According to DFT-PBEsol, a single Cu adatom on Pt(111) under 1.5% of biaxial tension has an adatom–Pt bond length (shortest) at the lowest-barrier diffusion transition state of 2.40 Å, an elevation above the unadsorbed surface's outermost atom at the activated state of the easiest hop of 1.80 Å, a Bader charge at the saddle point for the most favorable hop of 0.33 e and a magnitude of the Hirshfeld atomic spin population N↑ − N↓ of the adatom at the easiest hop's saddle point of 0.00 μB.